| compound | space group | system | theory | density [g/cm³] | cohesive energy [eV/atom] | states at Fermi level [per eV per atom] |
|---|---|---|---|---|---|---|
| intermetallic Re2Co3Al | Cmmm, No. 65 | spin polarization neglected | DFT-r2SCAN | 13.11 | 5.40 | 0.654 |